We ran HSE12s on the (100) surface of SmAu2Si2 (I4/mmm) (4.3 Å film) (remark: doubtful: it includes the strain energy of another functional's geometry) and found that its γ_surf is 1.0 J/m².
We ran DFT (PBEsol) on the (100) face of chromium diarsenide (C2/m, No. 12) (film thickness 3.8 Å) and found that its γ_surf is 1.0 J/m².
When the (11-20) face of N2 Nb1 Y1 (P63/mmc, No. 194) (film thickness 4.7 Å) is calculated with DFT (r2SCAN), the γ_surf is 2.4 J/m².
When the (11-20) surface of MgYbGa4 (P-6m2) (6.5 Å film) is calculated with DFT (r2SCAN) (remark: doubtful: the cells may differ in a second way, such as a distortion that only some of them made, so their differences needn't come from the stated change), the γ_surf is 1.0 J/m².
When the (100) face of Ni3 Ta2 (P4/nmm, No. 129) (film thickness 9.4 Å) is calculated with BLYP (remark: doubtful: it includes the strain energy of another functional's geometry), the γ_surf is 2.4 J/m².
When the (010) face of calcium carbonate-IIIb (film thickness 12.1 Å) is calculated with MACE-MPA-0 (machine-learned potential), the γ_surf is 0.5 J/m². In experiments on CaCO3 (R-3c), the surface energy is 0.23 J/m² (experimental).
When the (110) face of Au1 In1 Mg1 (F-43m, No. 216) (film thickness 11.4 Å) is calculated with hybrid DFT (HSE06) (remark: doubtful: it includes the strain energy of another functional's geometry), the γ_surf is 0.8 J/m².
When the (001) face of Nb2 Si6 Ti1 (C222, No. 21) (film thickness 13.1 Å) is calculated with DFT (r2SCAN), the γ_surf is 2.4 J/m².